Simulation summary

DFT (r2SCAN) run on orthorhombic MnC₄N₆ in #58 finished: net moment per magnetic atom with spins free to turn = 0.00 μB
r2SCAN+U run on orthorhombic CsFeO₂ in #64 finished: net moment per magnetic atom with spins free to turn = 0.00 μB
r2SCAN+U+rVV10 run on triclinic MnF₆ in #2 finished: net moment per magnetic atom with spins free to turn = 1.00 μB
r2SCAN+U run on AgMnF6 in P-1 finished: net moment per magnetic atom with spins free to turn = 1.00 μB
r2SCAN+U run on Li8Mn3Sn4O15 in C2/m finished: net moment per magnetic atom with spins free to turn = 0.00 μB
r2SCAN+U+rVV10 run on tetragonal FeWO₄Cl in #129 finished: net moment per magnetic atom with spins free to turn = 0.00 μB
r2SCAN+U+rVV10 run on MnPdF4 in R-3 finished: net moment per magnetic atom with spins free to turn = 1.17 μB
r2SCAN+U run on orthorhombic MnOs₂O₆ in #60 finished: net moment per magnetic atom with spins free to turn = 0.00 μB